First-principles data

MoHfAg2F12 (No. 65), at 1.5 GPa by rev-vdW-DF2 (remark: doubtful: the gap is so narrow that the bands may be crossed or inverted) → calculated E_g (direct) 0.046 eV
Cs5Cl3Br2 (Cmmm), +2% uniaxial strain along [010] by vdW-DF-cx → calculated E_g (direct) 5.020 eV
chalcopyrite silver gallium telluride by PBEsol (remark: doubtful: the gap is so narrow that the bands may be crossed or inverted) → calculated E_g (direct) 0.129 eV; vs experiment: band gap = 1.32 eV (chalcopyrite, 298 K, direct)
β-tungsten disilicide by HSE06 → calculated E_g (direct) 1.141 eV